* Au1 Pd2 Y2 (100) in P4/mbm, 3.7 Å thick: rMS-RPBEl (remark: doubtful) DOS within ~0.2 eV of E_F 0.970 states/eV per atom
* Al2 Ir1 Sc1, (001)-oriented film, roughly 14 angstroms thick, using the ordered phase's crystallographic axes, outermost aluminum atoms replaced by thallium: HSE06 DOS within ~0.2 eV of E_F 0.486 states/eV per atom
* Sc2 Se1 (100) in Pnma, 7.2 Å thick: PBEsol surface energy per unit area 1.0 J m-2
* LiTlSe2 in I-42d, (110) surface, 4.2 Å film: LDA ionisation energy 5.8 eV